DFT results

| formula | symmetry | case | method | computed minimum direct band gap [eV] |
|---|---|---|---|---|
| GaAlBAs3 | No. 156 | -1.5% isotropic strain within the (0001) plane | PBEsol | 0.352 |